Computed values

* bare Si(100) in the p(2×2) buckled-dimer reconstruction, C atom (bonded to 3 H and C) of intact adsorbed Pt(MeCp)Me3, surface coverage 0.85 nm⁻²: PBEsol ΔSCF on r2SCAN+rVV10 geometries (remark: its lab check passed, but had no case like this; partly dissociated, with a bond stretched by over 18%; at best metastable, as a reacted form is lower) C 1s core-level binding energy (CLBE, from the surface's pre-adsorption vacuum level, aligned to one measured peak) 290.10 eV
* As1 B1 [F-43m], shear plane (111), shear direction [-1-12], remaining stresses zero: DFT (PBEsol) shear stress (true) at 1.4% applied shear strain 1.64 GPa, shear stress (true) at 3.5% applied shear strain 4.19 GPa, shear stress (true) at 7% applied shear strain 8.65 GPa, shear stress (true) at 10.5% applied shear strain 13.3 GPa, shear stress (true) at 14% applied shear strain 17.8 GPa, shear stress (true) at 17.5% applied shear strain 22.1 GPa
* aqueous conversion of [NbO2(OH)3]²⁻ (distorted trigonal bipyramidal, singlet) to [NbO3(OH)]²⁻ (tetrahedral, singlet), H₂O(l) used to balance the equation: LC-ωPBE-D3(BJ)/SMD//B3LYP-D4 with no outer waters (remark: not checked against measurements) standard Gibbs energy change (ΔG°, 25 °C) 14.2 kJ mol⁻¹
* otherwise H-covered Si(001)-2×1, reaction SiH2Cl2(g) → SiH2Cl* + Cl* (dissociative adsorption; SiH2Cl goes to the Si atom and Cl to the Ge atom) at neighbouring atoms of two dimers in one row (bare Si and bare Ge), 2.36 nm² cell: HSE06-D3(BJ)//r2SCAN+rVV10 (remark: r2SCAN+rVV10 missed its lab check on barriers) barrier height referenced to the adsorbed state 0.14 eV, apparent activation energy (TS relative to the separated reactants) -0.41 eV, reverse barrier 1.75 eV, overall energy barrier (largest rise from any state to a later one) 0.14 eV
* the gas-phase reaction P(CH3)3 → P(CH3)2 + CH3: r2SCAN+rVV10//PBE0-D3(BJ) ΔHr(T = 298 K) 283.2 kJ mol⁻¹
* InP [F-43m], antiphase boundary on (110), after sliding sideways from the ideal structure, under 3% compressive strain along the plane's normal, counting the work against that constant stress: r2SCAN meta-GGA expansion normal to the fault plane 0.003 angstrom
* amorphous InGaZnO4 quenched at 270 K/ps, O atom (bonded to 1 In, 1 Ga and 2 Zn at 1.87 to 2.26 Å), quenched sample no. 2, free of defects: r2SCAN meta-GGA (remark: such values missed their lab check; a learned potential made the glass; the sign means little, as η is near 1) ¹⁷O quadrupolar coupling constant C_Q -1.28 MHz, quadrupolar asymmetry 0.93
* first intermediate in the aqueous cleavage of the Ge-O bond of Ge(OH)3-OH by HCl, 3 further explicit waters, etchant at 1 mol/L, its parts already together, associative path; at this point: adduct: B3LYP-D4/C-PCM Ge–O distance to the leaving group 1.805 angstrom, length of the new Ge-Cl bond 2.492 angstrom, angle θ between the newly formed bond and the bond to the leaving group (LG) 87 deg
* gas-phase reaction GaMe2Cl + H2O → GaMeCl(OH) + CH4: r2SCAN-D4//PBE0-D3(BJ) (remark: not checked against measurements; the barrier from the reactants' complex may be much higher) enthalpy of activation at 298 K (one step, relative to separated reactants) 39.7 kJ mol⁻¹
* gaseous Sn(nBu)Cl3, name: butyltrichlorotin: ωB97M-V without VV10//ωB97X-D3(BJ) (remark: not checked against measurements) static isotropic electronic polarizability α_iso 19.3 Å3
* second transition state in the aqueous cleavage of the Si-O bond of Si(OH)2F-OSiH3 (a cluster model of SiO2) by acetic acid, 3 further explicit waters, etchant at 1 mol/L, associative path; at this point: H transfer: ωB97M-V/SMD//B3LYP-D4 Si-O WBO (bond to leaving group) 0.45, IAO charge on the central Si atom 1.92 e, IAO partial charge of the leaving oxygen atom -0.89 e
* an O vacancy holding one H in amorphous In-Ga-Zn oxide (In:Ga:Zn = 4:1:1), charge -1, with H bonded to In at 1.85 Å, In at 1.97 Å, and 2.46 Å from the nearest O: r2SCAN meta-GGA (remark: a learned potential made the glass; this method's wavenumbers just missed their lab check) highest H vibrational frequency in the harmonic approximation 1529 cm⁻¹, net Bader charge of H -0.46 e
* Fe adatom on a free-standing 1T-SnS2 monolayer containing a single top-layer S vacancy: HSE06+rVV10 on r2SCAN+rVV10 geometries (remark: the same calculation in r2SCAN+rVV10 missed its lab check) E_sheet + E_free atom − E_sheet+atom at the most stable site 3.73 eV, saddle-point energy for permeation relative to the free atom -1.16 eV, energy relative to an adatom on the pristine sheet at its deepest site -0.74 eV, transition-state energy for passing through the sheet, relative to an adatom on the pristine sheet 1.82 eV
* Si30C10O55H30 model of organosilicate glass (SiCOH) with a methyl-to-silicon ratio of 1:3, reaction Si-CH3 + HF → Si-F + CH4 of one molecule with one Si-CH3 bond, site selected as typical, Si–C distance 1.84 Å, first shell of 3 O and 1 C for the attacked Si, 3 H and 1 Si for the leaving C, Si–C–neighbor angles 111°, 111°, 111°: PBE0-D3(BJ) on r2SCAN+rVV10 geometries (remark: barely checked against measurements; the glass is a bond-switching model; probably about 0.2 eV too low, to judge by coupled cluster on molecules) ETS (vs. free gas + empty glass) 1.54 eV, activation energy relative to the molecule's lowest-energy state next to the bond 2.04 eV
* bare, unpassivated (0001) surface of the α polymorph of Al2O3, O atom (in C2F3O2; bonded to C, and to Al of the surface) of reacted CF3COOH (split into C2F3O2 (on Al) and H (on O)), surface coverage 0.73 nm⁻²: PBEsol ΔSCF on r2SCAN+rVV10 geometries (remark: not checked against measurements; other products may be lower) chemical shift ΔEb of the oxygen 1s binding energy relative to oxygen bonded to carbon in CF3COOH vapour -1.76 eV
* the aqueous cleavage of the Si-Si bond of Si(SiH3)F2-SiH3 (a cluster model of silicon) by water (helped by ethylenediamine), 3 further explicit waters, etchant at 1 mol/L, associative path: r2SCAN-D4/SMD//B3LYP-D4 (remark: this method missed its lab check; the change with temperature is unreliable) decadic logarithm of the Eyring–Polanyi rate per bond in s⁻¹ at 80 °C with etchant at 1 mol dm⁻³ 7.6
* (10-10)-oriented AlN whose outermost Al atoms each carry one OH and whose outermost N atoms each carry one H, Cl atom (in ClMoO2; bonded to Mo) of the adsorbed product of the step O-H* + MoO2Cl2 → O-MoO2Cl* + HCl, surface coverage 1.08 nm⁻²: r2SCAN ΔSCF on r2SCAN+rVV10 geometries (remark: not checked against measurements; the surface is metastable, as it has a lower form; the product may have lower forms) chemical shift ΔEb of the chlorine 2p3/2 binding energy relative to chlorine bonded to molybdenum in MoO2Cl2 vapour -2.62 eV, initial-state term of ΔEB(Cl 2p3/2) relative to Cl attached to Mo in MoO2Cl2 gas -1.63 eV, screening contribution to the Cl 2p3/2 binding energy shift with respect to Cl bound to Mo in gaseous MoO2Cl2 -0.99 eV
* the gas-phase reaction Si(CH3)3(N(CH3)2) + cyclo[OSiH2OSiH2OSiH2OSiH2] → Si(CH3)3(OSiH2OSiH2OSiH2OSiH2N(CH3)2), second reactant: a molecular model of a siloxane ring of four Si; surface modeled: silica: PW6B95-D3(BJ)//ωB97X-D3(BJ) (remark: not checked against measurements) activation enthalpy at 298 K relative to the separated reactants on the singlet surface 84.6 kJ mol⁻¹
* dissociative electron capture by gaseous SnH2Br to give SnHBr + H⁻: ωB97M-V//ωB97X-D3(BJ) (remark: not checked against measurements) Eth (thermochemical, 0 K) 0.85 eV
* Ag [Fm-3m], free-standing 1.51 nm diameter [110] nanowire, periodic cell containing 30 atoms: r2SCAN meta-GGA N(EF) 0.309 states/(eV atom)
* the aqueous oxidation of the Ge-H bond of Ge(SiH3)2F-H (a cluster model of SiGe) by H2O2, 3 further explicit waters, etchant at 1 mol/L, multistep oxidation: ωB97M-V/C-PCM//B3LYP-D4 (remark: this method missed its lab check; the change with temperature is unreliable; probably too high, as this functional overestimates saddles with a long O-O bond; ωB97M-V's barriers for Ge and SiGe are far above those from measured etch rates) decadic logarithm of the Eyring–Polanyi rate per bond in s⁻¹ at 80 °C with etchant at 1 mol dm⁻³ -9.7
* clean m-HfO2(-111), one impact of a neutral 15 eV Ar atom, incident along the normal, aimed at a point 0.1 Å from the highest atom, which is O, on a line that passes 0.10 Å from O at the top and 1.82 Å from Hf 0.9 Å below the top, slab at 0 K, depths below the host's highest atom, negative above it: r2SCAN molecular dynamics (remark: one trajectory, not a mean) slab kinetic energy at 1.3 fs 0.00 eV, slab kinetic energy at 8.9 fs 0.00 eV, slab kinetic energy at 16.7 fs 0.10 eV, slab kinetic energy at 25.8 fs 2.71 eV, slab kinetic energy at 28.1 fs 3.64 eV, slab kinetic energy at 66.8 fs 7.02 eV
* non-crystalline SnO2, reaction Sn-O + HF → Sn-F + H-O of one molecule with one Sn-O bond, one site picked for a low TS (d(Sn–O) = 2.05 Å, CN(attacked Sn) = 5 O, CN(leaving O) = 3 Sn, ∠Sn–O–Sn = 106° and 126° to the bond), product: r2SCAN+rVV10 (remark: a learned potential made the glass; other bonds change too; the molecule falls apart with no barrier; the attacked bond doesn't fully break) net charge on the attacked Sn by Bader partitioning 2.54 e, AIM charge on the departing oxygen atom -1.30 e, QTAIM charge of the molecule's F atom -0.79 e, net Bader charge on the transferring H 0.68 e
* amorphous oxide with a metal composition of In:Ga:Zn = 2:1:3, O atom (bonded to 1 In and 3 Zn at 1.90 to 2.16 Å), quenched sample no. 2, free of defects: r2SCAN meta-GGA (remark: such values missed their lab check; a learned potential made the glass) ¹⁷O quadrupolar coupling constant C_Q 3.35 MHz, quadrupolar asymmetry 0.75